DFT results

formula & space group & system & method & remark & result \\
\hline
dissociative electron attachment to gas-phase WO$_{2}$Br$_{2}$ yielding WOBr$_{2}$⁻ + O & - & - & ωB97M-V//ωB97X-D3(BJ) & not checked against measurements & 0 K thermochemical limit for the reaction 4.74 eV \\
bare Pt(111) & - & one impact of a neutral 14.3 eV Xe atom, incident at 45° from the normal, on a line that passes 1.59 Å from Pt at the top and 1.69 Å from Pt at the top, slab at 0 K, at the moment of the greatest force on the projectile & PBEsol on r2SCAN geometries & not checked against measurements; one trajectory, not a mean & potential energy change ΔE$_{pot}$ from the resting slab and far-off projectile 3.82 eV \\
GaAs (space group F-43m) doped with S to 1.4×10²¹ cm⁻³ (6.25% substitution of As) & - & periodic array of neutral dopants, at the undoped r2SCAN lattice, no spin-orbit coupling & LAK on r2SCAN geometries & not checked against measurements & energy of the L-point electron valley measured from the conduction-band edge, without doping 0.276 eV; shift of the L-point conduction band valley relative to E$_{C}$ after doping 0.141 eV \\
CF₃OCHF₂ → CF₃OCHF + F (gas phase) & - & parent molecule: difluoromethyl trifluoromethyl ether & r2SCAN-D4//ωB97X-D3(BJ) & not checked against measurements & bond dissociation energy at 0 K 5.12 eV \\
Si(100)-(2×1) with two H atoms per dimer, one at each end & - & C atom (in C3H9Si; bonded to 3 H and Si; one of 3 alike) of the adsorbed product of the step Si-H* + SiMe3(NMe2) → Si-SiMe3* + HNMe2, coverage 0.85 per nm² & r2SCAN on r2SCAN+rVV10 geometries & the product may have lower forms & Bader charge on C in the ground state -0.73 e; net Bader charge of the core-ionized carbon atom, core-hole charge included -1.39 e; Bader electrons gained by the adsorbate upon core-hole creation (overestimates the charge transfer) 0.48; difference between the highest and lowest initial-state C 1s shifts of like atoms 0.08 eV \\
free pair of neutral palladium and tellurium atoms & - & lowest electronic state found, head-on collision, by centre-of-mass energy & scalar-relativistic LDA & not checked against measurements & classical turning point at 1000 eV 0.716 angstrom; classical turning point at 3000 eV 0.519 angstrom \\
the reactant complex of the gas-phase protolysis NbI5 + HCOOH → Nb(HCOO)I4 + HI & - & singlet & PBE0-D3(BJ)//ωB97X-D3(BJ) & not checked against measurements & H − H(separated reactants) at 298 K -60.4 kJ mol⁻¹ \\
amorphous TiO$_{2}$ surface with an OH density of 4.1 nm⁻² & - & reaction [C4H9S]* + MoO2Cl2 → Cl* + [C4H9S]MoO2Cl at a full inhibitor layer of butanethiol (bound by BuSH + OH* → C4H9S* + H2O; 2.7 per nm²), 1.46 nm² cell, gas at 10 Pa & transition-state theory on optB88-vdW//r2SCAN+rVV10 & not checked against measurements; in the adsorbed product the ligand only bridges to the surface; one patch of a glass that a learned potential made; with estimated vibrations & activation energy from the local Arrhenius slope for gaseous product desorption at 400 °C 1.62 eV; log10[k$_{des}$(product) (s⁻¹)] at 400 °C 7.4 \\
gas-phase reaction VF → V + F & - & - & CCSD(T)//PBE0-D3(BJ) & a ground state's spin is unsure; a large T1 diagnostic; the program warned about an electronic state & bond dissociation enthalpy at 298 K 530.3 kJ mol⁻¹ \\
vacancy-compensated Yb-doped Pca2₁ ZrO$_{2}$, Yb on 18.8% of cation sites and vacancies on 4.69% of O sites & - & stress-free, one quasi-random Zr26Yb6O61 cell & r2SCAN+rVV10 & not checked against measurements; the polar phase is strongly distorted & a-axis lattice constant 5.228 angstrom; b-axis lattice parameter 5.125 angstrom; cell parameter c 5.136 angstrom \\
EtCp-covered IrAl(110) with Al/Ir termination & - & 1.79 nm² cell & r2SCAN+rVV10//rev-vdW-DF2 & not checked against measurements; a forced packing, past saturation & average formation energy per adsorbed species at 4.5 per square nanometre, relative to CH$_{4}$ and H$_{2}$ in the gas phase 7.63 eV \\
TaAl3 & I4/mmm & D022 structure, in tension along [001], other stresses relaxed & GGA-PBEsol & - & true stress at 1% tensile strain 2.66 GPa; true stress at 2.5% tensile strain 6.47 GPa; true stress at 5% tensile strain 12.3 GPa; true stress at 7.5% tensile strain 17.3 GPa; true stress at 10% tensile strain 21.5 GPa; true stress at 12.5% tensile strain 24.9 GPa \\
free pair of neutral potassium and gallium atoms & - & lowest electronic state found, head-on collision, by centre-of-mass energy & scalar-relativistic CCSD(T) & not checked against measurements & classical turning point at 1 eV 2.291 angstrom; classical turning point at 3 eV 1.994 angstrom; classical turning point at 10 eV 1.621 angstrom; classical turning point at 30 eV 1.306 angstrom; classical turning point at 100 eV 0.992 angstrom; classical turning point at 300 eV 0.731 angstrom \\
the gas-phase reaction Zr(NMe2)4 + HF → ZrF(NMe2)3 + HNMe2 & - & - & ωB97M-V//PBE0-D3(BJ) & not checked against measurements; the reactants first form a complex; the barrier from the reactants' complex may be much higher & single-step enthalpy barrier at 298 K from separated reactants -50.7 kJ mol⁻¹; one-step free-energy barrier at T = 298 K and p = 1 bar, measured from the isolated reactants -5 kJ mol⁻¹; one-step free-energy barrier at T = 500 K and p = 1 bar, measured from the isolated reactants 25 kJ mol⁻¹; one-step free-energy barrier at T = 700 K and p = 1 bar, measured from the isolated reactants 56 kJ mol⁻¹ \\
elementary step CNC(CH₂)NC* + * → CH₂CNC* + CN* on Ru(0001) & - & - & harmonic transition-state theory on r2SCAN+rVV10//rev-vdW-DF2 & the same calculation in rev-vdW-DF2 missed its lab check on barriers & lg(k$_{fwd}$/s⁻¹) at 200 °C 2.1; lg(k$_{fwd}$/s⁻¹) at 300 °C 4.1; lg(k$_{fwd}$/s⁻¹) at 400 °C 5.6; 300 °C reverse rate constant per site at unit coverages, log10(k/s⁻¹) 3.3 \\
the aqueous cleavage of the Si-C bond of Si(OH)3-C(SiH3)3 (a cluster model of SiC or SiCO) by F⁻ & - & 3 further explicit waters, etchant at 1 mol/L, associative path & r2SCAN-D4/SMD//B3LYP-D4 & this method missed its lab check & Δ‡G at 25 °C (greatest increase from the reactants or any preceding local minimum) 70.4 kJ mol⁻¹; per-bond log10 TST rate (rate in s⁻¹) for 1 M etchant at T = 25 °C 0.5 \\
tetragonal copper dialuminide & I4/mcm & zirconium incorporated on the copper sublattice (ZrCu), rich limits set by the pure elements or spontaneous vacancies, ignoring other compounds & optB86b-vdW on r2SCAN geometries & not checked against measurements & dissolution energy of Zr from bulk Zr (Cu-rich) 1.54 eV; dissolution energy of Zr from bulk Zr (Al-rich) 1.06 eV \\
4H-SiC(0001), with one OH on each top Si atom, after replacing 6.1 OH per nm² by Cl & - & removal of one surface atom as SiCl4(g), 0.98 nm² cell & HSE06//r2SCAN+rVV10 & not checked against measurements; an upper bound; on the hexagonally stacked one of this polytype's two terraces; the starting surface has a lower form & energy required for removal at the least strongly held site found, any ligands being taken from the surface 7.05 eV \\
tetragonal Re$_{4}$Si$_{2}$Y & P4$_{2}$/mnm & r2SCAN structure & HSE & - & product of bulk resistivity and electron mean free path for current along a, with constant mean free path 26.7 ×10⁻¹⁶ Ω m²; ρ₀λ product along c (constant mean free path approximation) 11.9 ×10⁻¹⁶ Ω m²; ρ$_{0λ}$ from the directionally averaged conductivity in the constant-mean-free-path approximation 18.9 ×10⁻¹⁶ Ω m² \\
amorphous InGa$_{3}$Zn$_{2}$O$_{8}$ with an amorphous HfO$_{2}$ overlayer & - & Hf atom (bonded to 7 O at 2.02 to 2.64 Å; 0.8 Å into the amorphous HfO2 from the interface) in a stack & HSE06 ΔSCF & atoms' shifts narrowly missed their lab check; one small model of the interface; the frozen core made Hf's shifts 21% too large in test molecules & Hf 4f chemical shift from the average binding energy in the bulk-like region of the amorphous HfO$_{2}$ 0.07 eV \\
cubic ordered Si$_{0.5}$Ge$_{0.5}$ & F$\bar{4}$3m & lattice Ge atom given an initial recoil energy, bonded to 4 Si, 144-atom cell at 0 K, kicked along [-0.08 -1 -0.75], 33° from pointing at a bonded neighbour, on a line that passes 0.6 Å from the Ge atom 3.9 Å ahead, one trajectory after a recoil of 17.2 eV & r²SCAN & not checked against measurements & stored energy of the relaxed damage 3.00 eV \\
B3 aluminium phosphide & - & chromium incorporated on the aluminum sublattice (CrAl) & r2SCAN with HSE06 band edges & this method missed its lab check & highest stable charge state 1 e; lowest stable net charge -1 e \\
one O atom filling a single Al vacancy 4.1 Å beneath the Al/Co-terminated (110) facet of CoAl & - & O relaxes off the site & rev-vdW-DF2 & - & signed vertical distance of O above the clean slab's top atoms -3.22 angstrom; O displacement from the ideal lattice site 1.30 angstrom; shortest d(O–Al) 1.82 angstrom; shortest d(O–Co) 1.95 angstrom; Bader net atomic charge Q(O) -1.22 e; maximum relaxation distance of any host atom 0.29 angstrom \\
ZrN & Fm-3m & free-standing 0.46 nm thick (100) film, 2 atomic layers, 300 K, current along [001] & PBEsol on rescaled r2SCAN geometries & not checked against measurements & ballistic conductance per unit width at E − E$_{F}$ = -0.2 eV 6.33 G₀/nm; ballistic conductance per unit width at E − E$_{F}$ = -0.1 eV 6.97 G₀/nm; ballistic conductance per unit width at E − E$_{F}$ = +0.1 eV 7.77 G₀/nm; ballistic conductance per unit width at E − E$_{F}$ = +0.2 eV 8.18 G₀/nm \\